formula; space group; functional; electronic DOS in a window of about ±0.2 eV centered on the Fermi energy [states/eV per atom]; avg. Fermi velocity vF [10⁵ m/s]
cubic ZrFeRhTl; F4̄3m, #216; PBEsol+SOC; 0.319; 2.552